DFT results

Crystal, Space group, System, Method, Cell volume per atom [Å³/atom]
tetragonal Ti₄Cu, I4/m, -, r2SCAN, 16.0
monoclinic Li₂HgSiS₂Se₂, C2, -, B3LYP+SOC, 23.1
SnMoS3Te, P3m1, at 4 GPa, SCAN+rVV10, 20.5
orthorhombic CsKAgAs, Ama2, -, r2SCAN+SOC, 33.8
Ba3PtO4, I4/mmm, -1% biaxial strain in the (001) plane, r2SCAN+SOC, 18.0
tetragonal Ca₄SrO₅, I4/m, -, r2SCAN, 14.5
trigonal KRbTeSe, P3m1, -, WC, 39.6
cubic MgHfIrAl, F-43m, -, PBEsol, 16.1